First-principles data

crystal  space group  theory  remark  energy of mixing from SnSe and CaSe in the Fm-3m structure [meV/atom]
CaSn3Se4  Pm-3m  r²SCAN  doubtful  -1.494
CaSnSe2  P4/mmm  r²SCAN  doubtful: the cell and its end members may not have kept one structure  14.53